PBEsol predicts that Re$_3$MnCa$_2$O$_{16}$ (space group Cm) (remark: doubtful: it includes the strain energy of another functional's geometry) has an energy of mixing from CaMn2O8 and CaRe2O8 in the P-3m1 structure of 0.547 meV/atom.